DFT results

Task: estimate the r²SCAN result for Ba2AgZn3Al4 [P-4m2].
Answer: real part of the dielectric function at 633 nm -2.0 and imaginary part of the dielectric function at 633 nm 20

Q: What does r²SCAN give for Ti2Cu3Si [P63/mmc]?
A: The real part of the dielectric function at 633 nm is 1.5 and the imaginary part of the dielectric function at 633 nm is 21.

Task: estimate the r²SCAN result for IrPd4In5 [P4/mmm].
Answer: real part of the dielectric function at 633 nm -3.2 and imaginary part of the dielectric function at 633 nm 8.6

Q: What does r²SCAN give for CaMg2Pt [Pnma]?
A: The real part of the dielectric function at 633 nm is -11 and the imaginary part of the dielectric function at 633 nm is 12.

Task: estimate the r²SCAN result for Mg5RhPt6 [Immm].
Answer: real part of the dielectric function at 633 nm -9.8 and imaginary part of the dielectric function at 633 nm 22

Task: estimate the r²SCAN result for BaSrAg2O4 [I4/mmm].
Answer: real part of the dielectric function at 633 nm 0.01 and imaginary part of the dielectric function at 633 nm 1.1

Q: What does r2SCAN+rVV10 give for BaTiSe3 [Cmc21]?
A: The real part of the dielectric function at 633 nm is 8.7 and the imaginary part of the dielectric function at 633 nm is 9.3.

Q: What does r²SCAN give for Co4InS8 [F-43m]?
A: The real part of the dielectric function at 633 nm is 7.3 and the imaginary part of the dielectric function at 633 nm is 12.